PBE0-D3(BJ) run on gaseous AlMe(NH2)2 finished: d(Al-C), centre to ligand = 1.948 angstrom, d(Al-N), centre to ligand = 1.773 angstrom, q(Al) of the central atom, IAO = 1.24 e, Bader charge of the central Al atom = 2.40 e
PBE0-D3(BJ) run on gaseous AlEt3(NCMe), NCMe: acetonitrile finished: d(Al-C), centre to ligand = 1.985 angstrom, d(Al-N), centre to ligand = 2.051 angstrom, q(Al) of the central atom, IAO = 1.01 e, Bader charge of the central Al atom = 2.34 e